Computed values

crystal, space group, system, functional, remark, result
CrAg2, I4/mmm, -, WC, -, density of states within about 0.4 eV of the Fermi level 0.507 states/eV per atom; largest spin moment on one atom 3.457 μB
InNi4, Immm, no spin, mBEEF, -, density of states within about 0.4 eV of the Fermi level 1.357 states/eV per atom
Sc2Re2BC2, "P1, #1", -, DFT (PBEsol), -, density of states within about 0.4 eV of the Fermi level 0.391 states/eV per atom
CaCdCu4O6, "Pmm2, #25", +1% biaxial strain parallel to (001), vdW-DF-cx, -, density of states within about 0.4 eV of the Fermi level 0.298 states/eV per atom
V4S2Te3Se3, Pm, -, r2SCAN+rVV10, -, density of states within about 0.4 eV of the Fermi level 0.359 states/eV per atom; spin polarisation near the Fermi level 5.02 %; largest spin moment on one atom 1.165 μB
Hf4NbS8Te2, "P3m1, #156", -, HSE06 hybrid DFT, -, density of states within about 0.4 eV of the Fermi level 0.246 states/eV per atom
HfNbTaTiC4, P-1, "-2.4% biaxial strain in the (100) plane, other dimensions held", HSE06 hybrid DFT, -, "density of states within about 0.4 eV of the Fermi level 0.220 states/eV per atom; energy relative to the unstrained cell 31.24 meV/atom; mean in-plane stress, positive in tension -19.75 GPa"
CrCo2, "Pnma, #62", -, r2SCAN meta-GGA, -, density of states within about 0.4 eV of the Fermi level 0.991 states/eV per atom; shear modulus (Hill average) 153.3 GPa; Young's modulus (Hill average) 391.4 GPa; Poisson's ratio (Hill average) 0.276; longitudinal speed of sound in a polycrystal 7.371 km/s; transverse speed of sound in a polycrystal 4.098 km/s
Ba2CoNiN2, Pmmm, -, HSE06 hybrid DFT, -, density of states within about 0.4 eV of the Fermi level 0.160 states/eV per atom; spin polarisation near the Fermi level 4.05 %; largest spin moment on one atom 1.783 μB
Zr4TiRuN6, "Amm2, #38", -, WC, -, density of states within about 0.4 eV of the Fermi level 0.405 states/eV per atom
Ta2Ir5RuGe4, I4/mmm, on the lattice of Ta2Ir5RuSi4, TM, doubtful, density of states within about 0.4 eV of the Fermi level 0.402 states/eV per atom
MgTi2O4, Cmcm, -1.5% biaxial strain in the (001) plane, MS-B86bl, -, density of states within about 0.4 eV of the Fermi level 0.402 states/eV per atom
Ba6Bi3N2, "I4/mmm, #139", uniaxial [110] strain of -1%, HSE06 hybrid DFT, doubtful: it relaxed to a cell whose proportions differ from the given one's by over 8%, "density of states within about 0.4 eV of the Fermi level 0.642 states/eV per atom; energy relative to the unstrained cell 0.649 meV/atom; uniaxial stress, positive in tension -0.382 GPa"
SrIn5O8, F-43m, -, LAK, -, density of states within about 0.4 eV of the Fermi level 0.091 states/eV per atom
Pd2Ge2TeSe, "P21, #4", -, DFT (PBEsol), -, density of states within about 0.4 eV of the Fermi level 0.287 states/eV per atom
Sn5S7, "P-3m1, #164", "+1.6% (0001) biaxial strain, out-of-plane dimension fixed", rev-vdW-DF2, -, "density of states within about 0.4 eV of the Fermi level 0.430 states/eV per atom; mean in-plane stress, positive in tension 1.584 GPa"
TaNb2Mn3, "I4/mmm, #139", "67% unlike-species pairs, I4/mmm ordering", r2SCAN meta-GGA, -, density of states within about 0.4 eV of the Fermi level 0.316 states/eV per atom; energy relative to the P4/mmm order 0.493 meV/atom
Ni2Cu4Al9, P-3m1, at 15 GPa, HSE06 hybrid DFT, -, density of states within about 0.4 eV of the Fermi level 0.163 states/eV per atom
ZrTa6C7, "C2/m, #12", -, r2SCAN meta-GGA, -, density of states within about 0.4 eV of the Fermi level 0.282 states/eV per atom
InBi4Se7, "P-3m1, #164", -2% biaxial strain parallel to (0001), DFT-LDA, "doubtful: the average over energy may be far from the value at the Fermi level itself, and can even change the other way", density of states within about 0.4 eV of the Fermi level 0.233 states/eV per atom
NTe, "Cmcm, #63", starting from the Cmcm structure, DFT-LDA, -, density of states within about 0.4 eV of the Fermi level 0.236 states/eV per atom; shear modulus (Hill average) 19.18 GPa; Young's modulus (Hill average) 50.92 GPa; Poisson's ratio (Hill average) 0.328
IrPdNi4Ge4Si2, "I4mm, #107", +0.8% biaxial strain parallel to (100), SOGGA, -, density of states within about 0.4 eV of the Fermi level 0.487 states/eV per atom
Li7Nb12S24, "P-1, #2", -, r2SCAN meta-GGA, -, density of states within about 0.4 eV of the Fermi level 0.381 states/eV per atom; shear modulus (Hill average) 41.49 GPa; Young's modulus (Hill average) 101.8 GPa; Poisson's ratio (Hill average) 0.227; longitudinal speed of sound in a polycrystal 5.295 km/s; transverse speed of sound in a polycrystal 3.146 km/s
La6TaO12, "R-3, #148", -, TM, -, density of states within about 0.4 eV of the Fermi level 0.837 states/eV per atom
TiV3W8, "P-4m2, #115", -, vdW-DF-C09, -, density of states within about 0.4 eV of the Fermi level 1.079 states/eV per atom; spin polarisation near the Fermi level 13.65 %; largest spin moment on one atom 0.708 μB
Sc2CrNi9, "P4/mmm, #123", "+1.5% strain along [001], no Poisson relaxation", r2SCAN meta-GGA, -, density of states within about 0.4 eV of the Fermi level 0.830 states/eV per atom; spin polarisation near the Fermi level 50.73 %; largest spin moment on one atom 2.233 μB
Ti7P3, "P63mc, #186", same cell size and shape as Sc7P3, r2SCAN meta-GGA, -, density of states within about 0.4 eV of the Fermi level 1.196 states/eV per atom
InAlWSe6, P-31c, -, r2SCAN+rVV10, -, density of states within about 0.4 eV of the Fermi level 0.416 states/eV per atom
Ir3Cd7, "Im-3m, #229", -, WC, -, density of states within about 0.4 eV of the Fermi level 0.508 states/eV per atom
Bi2Ta2O7, Fd-3m, -, DFT (PBEsol), -, density of states within about 0.4 eV of the Fermi level 0.535 states/eV per atom
WFeRu6, "P4/mmm, #123", +2.25% shear deformation between [001] and [110], HSE06 hybrid DFT, not the ground state, density of states within about 0.4 eV of the Fermi level 0.834 states/eV per atom; largest spin moment on one atom 3.418 μB
TaTi3Se6Te2, "P-6m2, #187", -, r2SCAN+D3(BJ), -, density of states within about 0.4 eV of the Fermi level 0.621 states/eV per atom